* reaction Ir(acac)(CO)2* → Ir(acac)(CO)* + CO* on Ir(111) precovered with 5.0 O per nm², 1.61 nm² cell, acac: acetylacetonate: optB88-vdW//rev-vdW-DF2 (remark: the same calculation in rev-vdW-DF2 missed its lab check on clean surfaces' barriers) activation barrier from the adsorbed reactant 0.51 eV, energy of the transition state relative to the gas-phase reactant -2.02 eV, energy of the transition state less that on the clean surface, both relative to the gas 0.54 eV